## diamond cubic elemental silicon, S_Si-Oᵢ complex, charge +1, spin 1/2, about C1 symmetry, nucleus: Si with 4 Si at 2.35 to 2.36 Å, 5.75 Å from the atom with the most spin
r2SCAN on HSE06 geometries results
net spin on the atom (in its Voronoi cell): 0.019 electrons

## β-trisilicon tetranitride, Ga_Si defect, charge 0, spin 1/2, about Cs symmetry, nucleus: Si with 4 N at 1.72 to 1.74 Å, 4.22 Å from the atom with the most spin, mean of 2 alike
r2SCAN on HSE06 geometries results
net spin on the atom (in its Voronoi cell): 0.000 electrons

## 4H-carborundum (space group P6₃mc), Niᵢ defect, 4H polytype, charge +2, spin 1, about C3v symmetry, nucleus: Si with 4 C at 1.79 to 1.98 Å and 1 Ni at 2.15 Å, 2.15 Å from the atom with the most spin, mean of 3 alike
HSE results
net spin on the atom (in its Voronoi cell): 0.013 electrons
net p spin on the atom (in its PAW sphere): 0.013 electrons

## α-quartz SiO2 (space group P3221), interstitial H, charge 0, spin 1/2, about C2 symmetry, nucleus: Si with 4 O at 1.61 to 1.62 Å, 2.47 Å from the atom with the most spin, mean of 2 alike
DD-PBE0 on HSE06 geometries results
remark: this charge is never the stable one
net spin on the atom (in its Voronoi cell): -0.001 electrons

## m-hafnium dioxide, Hᵢ defect, charge 0, spin 1/2, about C1 symmetry, nucleus: Hf with 7 O at 2.04 to 2.25 Å, 4.29 Å from the atom with the most spin
DD-PBE0 on HSE06 geometries results
remark: this charge is never the stable one
net spin on the atom (in its Voronoi cell): 0.006 electrons

## zinc-blende SiGe (space group F-43m), vacancy of Si, an ordered alloy, charge -2, spin 1, about C3v symmetry, nucleus: Ge with 4 Si at 2.40 to 2.42 Å, 4.12 Å from the atom with the most spin, mean of 6 alike
DD-PBE0 on HSE06 geometries results
remark: the ground state is unsure
net spin on the atom (in its Voronoi cell): 0.030 electrons

## bixbyite In2O3 (space group Ia-3), Fe on In's site, charge 0, spin 5/2, on the In site with 6 O at a mean 2.19 Å, about C2 symmetry, nucleus: In with 6 O at 2.13 to 2.24 Å, 3.83 Å from the atom with the most spin, mean of 2 alike
HSE results
net spin on the atom (in its Voronoi cell): 0.003 electrons
net s spin on the atom (in its PAW sphere): 0.001 electrons
net p spin on the atom (in its PAW sphere): 0.002 electrons
net d spin on the atom (in its PAW sphere): 0.001 electrons

## diamond-cubic germanium (space group Fd3̄m), V_Ge-V_Ge complex, at the measured lattice, charge -1, spin 1/2, about Cs symmetry, nucleus: Ge with 3 Ge at 2.48 to 2.50 Å, 3.42 Å from the atom with the most spin
DD-PBE0 on HSE06 geometries results
remark: this charge is never the stable one; may be spin-contaminated
net spin on the atom (in its Voronoi cell): 0.020 electrons

## Si2N2O (space group Cmc21), B on Si's site, charge +1, spin 1, about C1 symmetry, nucleus: Si with 1 O at 1.61 Å and 3 N at 1.70 to 1.82 Å, 3.4 Å from the atom with the most spin, mean of 2 alike
PBEsol on HSE06 geometries results
net spin on the atom (in its Voronoi cell): -0.002 electrons

## wurtzite GaN (space group P63mc), vacancy of Ga next to a vacancy of N, charge +2, spin 1, about Cs symmetry, nucleus: Ga with 4 N at 1.93 to 1.94 Å, 1.93 Å from the atom with the most spin, mean of 2 alike
PBEsol on HSE06 geometries results
net spin on the atom (in its Voronoi cell): 0.003 electrons

## cubic gallium(III) phosphide, Pᵢ defect, charge 0, spin 1/2, about Cs symmetry, nucleus: P with 4 Ga at 2.33 to 2.37 Å, 4.66 Å from the atom with the most spin, mean of 2 alike
HSE results
net spin on the atom (in its Voronoi cell): 0.029 electrons
net s spin on the atom (in its PAW sphere): 0.004 electrons
net p spin on the atom (in its PAW sphere): 0.015 electrons

## monoclinic ZrO2 (space group P21/c), interstitial H next to interstitial H, charge -1, spin 1/2, about C1 symmetry, nucleus: Zr with 7 O at 2.08 to 2.26 Å, 3.24 Å from the atom with the most spin
r2SCAN on HSE06 geometries results
remark: this charge is never the stable one
net spin on the atom (in its Voronoi cell): 0.132 electrons

## InGaZnO₄ (indium gallium zinc oxide) (space group P2/m), Sn_Ga-Fᵢ complex, Ga and Zn ordered in rows, charge +1, spin 1/2, about Cs symmetry, nucleus: F with 2 Zn at 1.95 Å and 1 Sn at 2.07 Å, part of the defect, 2.29 Å from the atom with the most spin
PBEsol on HSE06 geometries results
net spin on the atom (in its Voronoi cell): 0.026 electrons

## HfZrO₄ (hafnium zirconate) (space group Pc), Al_Zr-V_O complex, polar orthorhombic phase, Hf and Zr in alternate (001) planes, charge +2, spin 1/2, on the O site with 2 Hf and 2 Zr at a mean 2.19 Å, about C1 symmetry, nucleus: Hf with 6 O at 2.00 to 2.21 Å, 3.26 Å from the atom with the most spin
r2SCAN on HSE06 geometries results
net spin on the atom (in its Voronoi cell): -0.004 electrons

## HfSiO4 (space group I41/amd), vacancy of Hf, charge -3, spin 1/2, about Cs symmetry, nucleus: Hf with 8 O at 2.08 to 2.30 Å, 4.23 Å from the atom with the most spin
HSE results
remark: this charge is never the stable one
net spin on the atom (in its Voronoi cell): 0.000 electrons